In3PAs2 (#36)
functional: DFT-r2SCAN
directionally averaged hole effective mass (harmonic mean): 0.095 m_e

Sc2BC2 (#139)
functional: SevenNet-0 (machine-learned potential)
formation energy per atom: -0.65 eV per atom

TiNbAl6 (#65), -1.5% [100] uniaxial strain
functional: LDA (VWN)
near-Fermi-level density of states (DOS, window half-width ≈ 0.2 eV): 0.313 states/eV per atom

TaNbS5 (Amm2), at 1.5 GPa
functional: DFT-PBE
length of lattice vector a: 4.745 Å
lattice constant b: 4.885 Å
lattice constant c: 14.63 Å
density ρ: 4.252 g/cm^3
mean nearest-neighbor separation: 2.380 Å
shortest S nearest-neighbour distance: 2.337 Å

In2SbP (P-4m2)
functional: DFT-PBE
remark: doubtful
modulus of rigidity (Hill average): 20.71 GPa
Hill Young's modulus E_H: 54.01 GPa
second-order elastic constant C11: 72.24 GPa
second-order elastic constant C12: 30.44 GPa
second-order elastic constant C13: 34.77 GPa
second-order elastic constant C33: 68.16 GPa

TaWB2 (#166)
functional: DFT-PBE
formation energy per atom: -0.43 eV per atom

Pb2CaMoO6 (#225), at the lattice parameters of Ba2CaMoO6
functional: DFT-PBEsol
calculated band gap: 1.68 eV

W2SeTe3 (#156), -4.5% [1-100] uniaxial strain
functional: HSE06@PBE
calculated band gap: 1.11 eV